With harmonic transition-state theory on optB88-vdW//rev-vdW-DF2, we obtain for the reaction CHCHCHCHCH* → CHCHCH* + C2H2* on Co/Si-terminated CoSi2(110) (remark: the same calculation in rev-vdW-DF2 missed its lab check on barriers) a log10 of the forward rate constant in s⁻¹ (200 °C) of 3.2, a log10 of the forward rate constant in s⁻¹ (300 °C) of 4.9, a log10 of the forward rate constant in s⁻¹ (400 °C) of 6.0 and a log10 of the backward rate constant in s⁻¹ (300 °C, per site at unit coverages) of -2.7. Calculations on the bimolecular gas-phase exchange HfH2Cl2 + SiH4 → HfH3Cl + SiH3Cl with r²SCAN-D4//ωB97X-D3(BJ) (remark: not checked against measurements; the saddle lies below the separated products) yield an activation enthalpy at 298 K (from separated reactants, singlet path) of 97.7 kJ/mol. With r²SCAN+rVV10, we obtain for layered hexagonal (held flat) AlN with Mg on 16.7% of the cation sites and Zr on 16.7% of the cation sites (clamped to the wurtzite phase's (0001) plane at -3% biaxial strain, one quasi-random Al32Mg8Zr8N48 cell) an effective coordination number of Al of 3.2, a mean bond length of Al of 1.787 Å, an effective coordination number of Mg of 3.4, a mean bond length of Mg of 1.930 Å, an effective coordination number of Zr of 3.9 and a mean bond length of Zr of 2.005 Å. Calculations on a Nb_Ca center in fluorite calcium fluoride with r²SCAN yield a Bader charge of the Nb atom (defect charge +3) of 3.21 e, a Bader charge of the Nb atom (defect charge +2) of 2.76 e, a Bader charge of the Nb atom (defect charge +1) of 2.24 e, a Bader charge of the Nb atom (defect charge 0) of 1.65 e and a Bader charge of the Nb atom (defect charge -1) of 1.09 e. Calculations on the aqueous cleavage of the Si-P bond of SiH2(OH)-PH2 (a cluster model of phosphorus-doped silicon) by water (helped by H3PO4) (plus 3 explicit H2O, etchant conc. 1 M, proceeding associatively) with ωB97M-V/C-PCM//B3LYP-D4 (remark: this method missed its lab check; in ωB97M-V/SMD it lies below a neighboring minimum, so is no barrier from that side) yield a Gibbs energy of the third transition state relative to the separated reactants (Si-P breaks and 4 H transfers, 25 °C) of 38.2 kJ/mol. With G0W0@ωB97X-D3(BJ)//ωB97X-D3(BJ), we obtain for gaseous Cr(CO)6 (name: hexacarbonylchromium) (remark: not checked against measurements) a binding energy of occupied level 1 (counted from the highest, with levels of like energy grouped) of 8.3 eV, a binding energy of occupied level 2 (counted from the highest, with levels of like energy grouped) of 14.2 eV, a binding energy of occupied level 3 (counted from the highest, with levels of like energy grouped) of 14.8 eV, a binding energy of occupied level 4 (counted from the highest, with levels of like energy grouped) of 15.8 eV, a binding energy of occupied level 5 (counted from the highest, with levels of like energy grouped) of 16.3 eV and a binding energy of occupied level 6 (counted from the highest, with levels of like energy grouped) of 17.1 eV. Calculations on an ordered monolayer of the phosphonic acid C12H27O3P (R-PO(OH)2 → RPO3H* + ½ H2, R = dodecyl) on bare Pd(111) surface (4.36 molecules/nm², 2 per cell) with rev-vdW-DF2 (remark: not checked against measurements; r2SCAN+rVV10's magnetism here may be an artefact) yield a work function of the uncoated surface of 5.57 eV. With r²SCAN, we obtain for ZnO (P63mc) with Bi on 2.78% of the Zn sites (1.2×10²¹ cm⁻³) (periodic array of neutral dopants, at the undoped r2SCAN lattice, no spin-orbit coupling) (remark: not checked against measurements) a Fermi level above the conduction band edge (undoped host with as many electrons in jellium) of 1.222 eV. With RPBE//r²SCAN+rVV10, we obtain for the reaction O-Mn(C5H5)* + NH3 → O-Mn(NH2)* + CpH (co-reactant's ligand exchange; following O-H* + MnCp2 → O-Mn(C5H5)* + CpH; the grafted Mn is bonded to one O and one OH of the surface) on hydroxylated α-cristobalite SiO2(101) with 4.9 single silanols per nm² (1.63 nm² surface cell) (remark: not checked against measurements; the reference surface isn't in its lowest form) an adsorption energy before reaction (negative if bound) of -0.38 eV, a reaction energy (from the separated reactants to the separated products) of 0.36 eV, a reaction energy (from the separated reactants to the adsorbed products, before desorption) of 0.21 eV and a desorption energy of the gaseous product of 0.15 eV. With r²SCAN-D4//ωB97X-D3(BJ), we obtain for the bimolecular gas-phase exchange HfH(CH3O)3 + SiH4 → HfH2(CH3O)2 + SiH3OCH3 (remark: not checked against measurements; the saddle lies below the separated products) an activation enthalpy at 298 K (from separated reactants, singlet path) of 44.7 kJ/mol. With r²SCAN, we obtain for a Be_Hf center in baddeleyite-type hafnium dioxide (charge state 0) (remark: such values missed their lab check, which had only other elements; metastable, as the same atoms form a lower defect; the frozen core may make Hf's shifts 10 to 20% too large) an initial-state Hf 4f binding-energy shift from the perfect crystal (one atom 3.1 Å from the defect's centre) of -0.05 eV, an initial-state Hf 4f binding-energy shift from the perfect crystal (one atom 3.2 Å from the defect's centre) of 0.26 eV, an initial-state Hf 4f binding-energy shift from the perfect crystal (one atom 3.5 Å from the defect's centre) of -0.03 eV, an initial-state Hf 4f binding-energy shift from the perfect crystal (one atom 3.6 Å from the defect's centre, the lower in value of 2 sorts there) of -0.07 eV and an initial-state Hf 4f binding-energy shift from the perfect crystal (one atom 3.6 Å from the defect's centre, the higher in value of 2 sorts there) of 0.01 eV. With HISS, we obtain for V_Ga–W_In in IGZO (space group P2/m, #10) (ordered cation arrangement, at the In site with 6 O nearest neighbours, mean distance 2.19 Å, net magnetization 0 μB in charge state 0 and 1 μB in charge state -1, metastable structure in charge state 0) (remark: the same atoms are lower as another defect; this method missed its lab check) a transition level above valence band (0/-1) of 3.21 eV and a transition level below conduction band (0/-1) of 0.83 eV. With DD-PBE0 on HSE06 geometries, we obtain for Pd on Ti's site in rutile TiO2 (space group P42/mnm) (charge -2, spin 1, about D2h symmetry) a net spin on all the O atoms of 0.48 electrons, a net spin on all the Pd atoms of 1.26 electrons and a net spin on all the Ti atoms of 0.26 electrons. Calculations on the etch step (*Ge)2(*GeH)GeCl + HF(g) → (*Ge)2GeClF + *GeH2 (HF breaking the Ge-Ge dimer bond) on germanium (100) surface in the 2×1 reconstruction with one hydrogen atom at each end of every dimer (1.28 nm² surface cell) with r²SCAN+rVV10 (remark: this method missed its lab check on barriers) yield an activation barrier (from the adsorbed state) of 1.50 eV, a transition-state energy (relative to the separated reactants) of 1.11 eV and a reverse barrier of 1.56 eV. Calculations on the HfSi(210) surface reaction SiBr3I* → SiBr2I* + Br* (Si-terminated slab, cell edges b < c < a) with harmonic transition-state theory on rev-vdW-DF2 (remark: this method missed its lab check on barriers; a lower path, on which other bonds change too, may exist; the barrier may be too low, as DFT didn't follow the whole path; it probably has a faster way to split) yield a log10 of the backward rate constant in s⁻¹ (300 °C, per site at unit coverages) of 1.7 and a log10 of the reaction probability per collision from the gas (300 °C) of 0.0. Calculations on the solute element Co at the (0001)-oriented free surface of ruthenium metal (space group P6_3/mmc, #194) (one Co adatom attached every 8.1 Å along the close-packed, square-faceted A step, on unreconstructed vicinal (01-19) with alternating A and B steps an average of 10.5 Å apart) with GGA-PBEsol (remark: converged only to about 0.04 eV) yield a change in the work function from the clean surface's of -0.02 eV. With ωB97M-V/SMD//B3LYP-D4, we obtain for the aqueous cleavage of the Si-C bond of SiF3-CH2SiH3 (a cluster model of SiC or SiCO) by water (helped by ethylenediamine) (plus 3 explicit H2O, etchant conc. 1 M, proceeding associatively) (remark: this method missed its lab check) an electronic energy of the product complex relative to the separated reactants of -183.9 kJ/mol. Calculations on H_i–Cl_Se in 2H-tungsten diselenide (space group P6_3/mmc, #194) (2H phase, experimental lattice parameters, 0 charge state, Cs symmetry) with GGA-PBEsol yield a bond length H-W (at the defect) of 1.638 Å and a bond length Cl-H (at the defect) of 1.907 Å. With r²SCAN, we obtain for an O atom (bonded to 3 In and 1 Zn; 3.26 Å from the defect) at an O vacancy holding one H (charge +1; as H on metal; the missing O was bonded to 1 In and 3 Zn; nearest metals In at 2.0 Å, Zn at 2.1 Å, Zn at 2.3 Å, Zn at 3.1 Å and Zn at 3.2 Å) in amorphous ternary oxide containing indium and zinc in a mole ratio of 1 to 5 (remark: not checked against measurements; a learned potential made the glass; without the cell's charged background, about 0.2 eV higher per unit of positive charge; with the core hole its sign may differ) an initial-state O 1s binding-energy shift (relative to its element's mean in the defect-free film) of 0.10 eV and an initial-state O 1s binding-energy shift (relative to the same atom without the defect) of -0.02 eV. With LAK on r²SCAN geometries, we obtain for an In atom (bonded to 4 O and 1 H; to 5 O without the defect; 2.20 Å from the defect) at an O vacancy holding one H (charge -1; as H on metal; the missing O was bonded to 3 In and 1 Ga; nearest metals Ga at 2.0 Å, In at 2.3 Å, In at 2.3 Å, In at 2.4 Å and Ga at 2.8 Å) in amorphous InGaZnO_x (In/Ga/Zn molar ratio 2/3/1) (remark: such values missed their lab check, which had only other elements; a learned potential made the glass; it may ionize in a larger cell; metals trap two of the electrons, and in HSE06 such forms are almost never as stable as charge +1; includes a lasting rearrangement of the glass) a quadrupole coupling C_Q of ¹¹⁵In of -95 MHz. With HSE06-D3(BJ)//r²SCAN+rVV10, we obtain for the etch reaction CuCl2(s) + PF3(g) → CuCl2(PF3)(g) of bulk crystalline CuCl2 (space group C2/m) (remark: only r2SCAN+rVV10 has a lab check's verdict) an overall reaction energy per atom removed of 1.40 eV. Calculations on cobalt (space group P6_3/mmc, #194) (pulled along [0001] under a steady isostatic pressure of 8 GPa, otherwise free to deform, stress and strain zeroed after pressurization) with GGA-PBEsol (remark: past the first instability in PBEsol) yield a transverse strain (along [2-1-10], at 27.5% tensile strain) of -3.5 %, a transverse strain (along [2-1-10], at 30% tensile strain) of -3.7 %, a transverse strain (along [2-1-10], at 32.5% tensile strain) of -3.9 %, a transverse strain (along [2-1-10], at 35% tensile strain) of -4.0 % and a transverse strain (along [2-1-10], at 37.5% tensile strain) of -4.1 %. Calculations on a N_O center in α-quartz germanium oxide (total spin moment of 2 μB in the +1 charge state and 1 μB in the 0 charge state) with DD-r²SCAN (remark: the same atoms are lower as another defect; such barriers missed their lab check, and real ones can be far lower) yield a Marcus capture barrier (electron capture at charge +1) of 1.72 eV and a Marcus capture barrier (hole capture at charge 0) of 0.15 eV. Calculations on a Cr_Si center in zinc blende SiGe (an ordered alloy, charge -1, spin 3/2, about C3v symmetry, nucleus: Ge with 3 Si at 2.36 to 2.37 Å and 1 Cr at 2.45 Å, 2.45 Å from the atom with the most spin) with HSE06 (remark: may be spin-contaminated; the isotropic part lacks core polarization) yield an isotropic ⁷³Ge hyperfine coupling a of 14.3 MHz and an axial ⁷³Ge hyperfine coupling b (A∥ = a + 2b) of 0.31 MHz.